Calculated properties

| compound | case | functional | remark | C_Q(¹⁷O) [MHz] |
|---|---|---|---|---|
| amorphous InGaZnO4 | O atom (bonded to 2 Ga and 1 Zn; 3.56 Å from the defect) at interstitial H (charge -1; as H on metal; nearest metals Ga at 1.7 Å, Zn at 1.8 Å, Ga at 2.9 Å, Zn at 2.9 Å and Ga at 3.2 Å) | HSE06 on r²SCAN geometries | such values missed their lab check; a learned potential made the glass; usually not the lowest form at this charge | 4.50 |